Calculated properties

Within r²SCAN ΔSCF on r²SCAN+rVV10 geometries, a surface Rh atom (bonded to H and 9 Rh, and to Al of the adsorbate; 0.1 Å above the adsorbate-free surface's top heavy atom; one of 3 alike) beside intact adsorbed AlH3(NMe3) on adsorbate-free Rh (111) facet (coverage 1.01 × 10¹⁴ cm⁻²) (remark: its lab check passed, but had no case like this; partly dissociated, with a bond stretched by over 18%) is found to have a Rh 3d5/2 core-level binding energy (CLBE, Fermi-level reference, aligned to one measured peak) of 307.30 eV, a Rh 3d5/2 CLS relative to the substrate component of 0.08 eV, an initial-state term of ΔE<sub>B</sub>(Rh 3d5/2) relative to the substrate line of -0.23 eV and a Rh 3d5/2 XPS shift due to final-state effects, measured from the substrate's own peak of 0.31 eV.